Crystal & Symmetry & Theory & Result \\
\hline
WMo2Se6 & P3m1 & r2SCAN+rVV10 & DOS effective mass m_d* of the conduction band 2.3 m0; conduction band effective density of states N_c at 300 K 8.6e+19 cm^-3; splitting between the lowest and second-lowest conduction bands 0.00 eV; valence-band hole effective mass 1.2 m0; hole density-of-states effective mass 1.1 m0; valence-band effective DOS at 300 K 2.7e+19 cm^-3 \\
PtMg2BaGe & I4mm & DFT (r2SCAN) & Ge 4p PDOS per atom integrated over occupied states 4.1; occupied Ge 4p band centre relative to E_F -1.89 eV \\